Compound  Space group  Case  Method  Remark  ¹⁷O hyperfine coupling (Axx + Ayy + Azz)/3 [MHz]  Anisotropic ¹⁷O hyperfine coupling constant b (A∥ = a + 2b) [MHz]  ¹⁷O CQ [MHz]  η_EFG  net unpaired spin inside the atomic Voronoi polyhedron [electrons]  s-orbital spin population in the atom's PAW sphere [electrons]
α-quartz silica  #154  Se(O), charge -1, spin 1/2, about C1 symmetry, nucleus: O with 2 Si at 1.59 to 1.67 Å, 1.67 Å from the atom with the most spin  HSE06  this charge is never the stable one  -18.6  -2.44  -5.18  0.26  0.017  0.002